Simulation summary

## BaSn6 (Cmcm)
HSEsol results
density of states N(E) averaged over approximately E_F ± 0.4 eV: 0.268 states/eV per atom

## LuZn4 (I4/mmm)
BEEF-vdW results
density of states N(E) averaged over approximately E_F ± 0.2 eV: 0.308 states/eV per atom